First-principles data

compound & system & theory & remark & result \\
\hline
B-doped Σ3 (112)[1-10] symmetric tilt grain boundary in bcc Mo & energetically preferred interstitial position, 0.73 nm² of boundary area per solute atom & r2SCAN & this method missed its lab check & segregation energy from an interstitial site in bulk Mo (negative if bound) -1.32 eV \\
interfacial H at coincident Mo(001)/TiN(001) & 0.79 nm² of interface per solute atom, surface cell ratio 8:9, relative rotation 45°, residual TiN strain -0.7% / -0.7% & r2SCAN & not checked against measurements; an idealized interface, with no sites tried inside the TiN & segregation energy from an interstitial site in bulk Mo (negative if bound) (most stable site) -0.74 eV \\
H at the Mo(110)/TaN(0001) coincidence interface with Ta-terminated WC-type TaN & 1.05 nm² of interface per solute atom, surface cell ratio 15:14, relative rotation 0.4°, residual TaN strain 1.4% / -0.7% & PBEsol & not checked against measurements; an idealized interface, with no sites tried inside the TaN & segregation energy from an interstitial site in bulk Mo (negative if bound) (most stable site) -0.85 eV \\